Computed values

We ran rVV10 on a neutral Ti-on-Pd antisite (site 3 of 3) in Ti2Pd3Te8Se2 [P3m1] (45-atom cell, from the pure elements) and found that its formation enthalpy is -0.9 eV. When a neutral oxygen-site vacancy (site 3 of 3) in BaTiO₃ (BTO) [C2/m] (30-site supercell, all Δμ = 0 relative to the elemental phases) is calculated with r2SCAN+rVV10 (remark: doubtful: it includes the strain energy of another functional's geometry), the formation enthalpy is 6.1 eV. We ran r2SCAN+SOC on a neutral Cu-on-Pt antisite (site 1 of 4) in Pt2Cu3 [Pm] (30-atom cell, Cu-rich) (remark: doubtful: it includes the strain energy of another functional's geometry) and found that its formation enthalpy is -0.2 eV. We ran r²SCAN on a neutral Cd interstitial in Cd2OS [Pnma] (32-atom cell, from the pure elements) and found that its formation enthalpy is 1.9 eV.